Computed values

monoclinic tungsten(III) fluoride (WF3) (space group C2/m), (001)-plane biaxial strain: +2.4%, cell clamped out of plane | r2SCAN+rVV10 | calculated band gap: 0.69 eV
hexagonal lanthanum copper oxide LaCuO2 (space group P6_3/mmc) | DFT-PBEsol | second-order elastic constant C33: 207.7 GPa | second-order elastic constant C44: 9.98 GPa | Hill-averaged Poisson ratio: 0.391